Simulation summary

- fluorinated α-phase Al$_{2}$O$_{3}$(0001) with 10.2 F per square nanometre, reaction Al* + 3 F* + 2 H2O(g) → Al vacancy + AlF(OH)2(g) + 2 HF(g) at a top Al atom (originally bonded to 3 F and 3 O), on a reconstructed surface, cell area 1.37 nm²: rev-vdW-DF2//r2SCAN+rVV10 (remark: r2SCAN+rVV10 missed its lab check on which materials etch; the surface has many rebuilt forms, and lower ones may exist) overall reaction energy per atom removed 4.99 eV